Within r2SCAN, trigonal Pd2AuAgSn4 in #164 is found to have a density of 9.617 g cm⁻³, a ⟨dNN⟩ of 2.763 Å, a unit cell dimension a of 4.183 Å, a length of lattice vector c of 11.31 Å and an average of the 8 shortest interatomic distances from the Ag site of 2.858 Å.
Within r2SCAN, Co6Ga2Al in C2/m is found to have a density of 8.121 g cm⁻³, a ⟨dNN⟩ of 2.419 Å, a unit cell dimension a of 4.522 Å, a cell parameter along the b axis of 12.61 Å, a length of lattice vector c of 4.170 Å and an interaxial angle β in the conventional cell of 116.5 degrees.
cubic Cs2RbAgF6 in #225 was studied in r2SCAN, where its density equals 4.600 g cm⁻³, its ⟨dNN⟩ equals 2.386 Å, its unit cell dimension a equals 9.389 Å and its average of the 6 shortest interatomic distances from the Ag site equals 2.084 Å.
Within rev-vdW-DF2, monoclinic VPtTe4 in #10 is found to have a density of 8.109 g cm⁻³, a ⟨dNN⟩ of 2.710 Å, a unit cell dimension a of 5.824 Å, a cell parameter along the b axis of 3.868 Å, a length of lattice vector c of 6.878 Å and an interaxial angle β in the conventional cell of 90.91 degrees.
Within PBEsol, rhombohedral MnAuF6 in #148 is found to have a density of 5.848 g cm⁻³, a ⟨dNN⟩ of 1.874 Å, a unit cell dimension a of 5.055 Å, a length of lattice vector c of 14.09 Å and an average of the 6 shortest interatomic distances from the Mn site of 1.826 Å.
Sr4CuAuAs2 in P4/mmm was studied in r2SCAN, where its density equals 5.803 g cm⁻³, its ⟨dNN⟩ equals 3.281 Å, its unit cell dimension a equals 5.366 Å, its length of lattice vector c equals 7.561 Å and its average of the 8 shortest interatomic distances from the As site equals 3.282 Å.
trigonal Ga6Te2Se3S in #156 was studied in rev-vdW-DF2, where its density equals 4.985 g cm⁻³, its ⟨dNN⟩ equals 2.494 Å, its unit cell dimension a equals 3.878 Å, its length of lattice vector c equals 24.10 Å and its average of the 4 shortest interatomic distances from the Ga site equals 2.517 Å.
TaAg6Al5 in Cmmm was studied in PBEsol, where its density equals 8.117 g cm⁻³, its ⟨dNN⟩ equals 2.679 Å, its unit cell dimension a equals 4.249 Å, its cell parameter along the b axis equals 13.31 Å, its length of lattice vector c equals 6.968 Å and its average of the 14 shortest interatomic distances from the Ag site equals 2.980 Å.
orthorhombic Mn3Co2PtCu2 in #42 was studied in PBEsol (remark: doubtful), where its density equals 10.59 g cm⁻³, its ⟨dNN⟩ equals 2.484 Å, its unit cell dimension a equals 7.117 Å, its cell parameter along the b axis equals 7.183 Å, its length of lattice vector c equals 7.423 Å and its average of the 12 shortest interatomic distances from the Cu site equals 2.562 Å.
Within r2SCAN, monoclinic BaNaBiS3 in #11 is found to have a density of 4.761 g cm⁻³, a ⟨dNN⟩ of 2.770 Å, a unit cell dimension a of 8.520 Å, a cell parameter along the b axis of 4.278 Å, a length of lattice vector c of 9.307 Å and an interaxial angle β in the conventional cell of 106.8 degrees.
Within HSE06, ZnMgSe2 in Pmc21 is found to have a density of 4.161 g cm⁻³, a ⟨dNN⟩ of 2.495 Å, a unit cell dimension a of 4.114 Å, a cell parameter along the b axis of 7.152 Å, a length of lattice vector c of 6.717 Å and an average of the 3 shortest interatomic distances from the Zn site of 2.477 Å.
orthorhombic HfIrAg in #63 was studied in r2SCAN, where its density equals 15.04 g cm⁻³, its ⟨dNN⟩ equals 2.709 Å, its unit cell dimension a equals 4.485 Å, its cell parameter along the b axis equals 8.886 Å, its length of lattice vector c equals 5.304 Å and its average of the 12 shortest interatomic distances from the Ag site equals 2.930 Å.
Within PBEsol, cubic CrFeRhGe in #216 is found to have a density of 9.507 g cm⁻³, a ⟨dNN⟩ of 2.524 Å, a unit cell dimension a of 5.828 Å and an average of the 8 shortest interatomic distances from the Cr site of 2.524 Å.
tetragonal Rb2CaMgSb2 in #115 was studied in HSE06, where its density equals 3.530 g cm⁻³, its ⟨dNN⟩ equals 3.324 Å, its unit cell dimension a equals 5.118 Å, its length of lattice vector c equals 8.599 Å and its average of the 4 shortest interatomic distances from the Sb site equals 3.064 Å.
Sb3Ga2N5 in I-4m2 was studied in r2SCAN, where its density equals 6.261 g cm⁻³, its ⟨dNN⟩ equals 2.023 Å, its unit cell dimension a equals 3.224 Å, its length of lattice vector c equals 29.34 Å and its average of the 4 shortest interatomic distances from the Sb site equals 2.371 Å.
monoclinic Ag2CdSiSTe3 in #8 was studied in r2SCAN, where its density equals 5.534 g cm⁻³, its ⟨dNN⟩ equals 2.457 Å, its unit cell dimension a equals 8.575 Å, its cell parameter along the b axis equals 8.754 Å, its length of lattice vector c equals 7.440 Å and its interaxial angle β in the conventional cell equals 124.0 degrees.